compound	case	theory	remark	zero-point energy difference (gas − solid) [kJ mol⁻¹]
the sublimation 1/2 Zr2(acac)2(OiPr)6(s) → ZrC14H28O5(g)	molecular crystal, space group P-1, 1 formula unit per primitive cell	rev-vdW-DF2	this method missed its lab check on differences between like compounds; the volume may be wrong, to judge by measurements	-4.9